Calculated properties

hydroxylated (101) face of α-cristobalite SiO2 with 4.9 OH nm⁻² present as single silanols, band of the twist of CH2 bonded to two C (mixed with the bend of CH bonded to two C and Ir; wag of CH2 bonded to two C; 5 modes per cell) at the reacting site after the step O-H* + Ir(EtCp)(cod) → O-Ir(cod)* + EtCpH (cod = 1,5-cyclooctadiene), lateral cell size 1.6 nm² by DFT (PBEsol) (remark: such values missed their lab check in r2SCAN+rVV10; another conformer than in r2SCAN+rVV10; the product may have lower forms) → intensity-weighted harmonic frequency ΣI_iω_i/ΣI_i 1157 cm^-1